DFT results

- Sb₂B₃N₅ (No. 119), in the unit cell of Al₂B₃N₅: DFT-r2SCAN calculated VBM–CBM gap 0.00 eV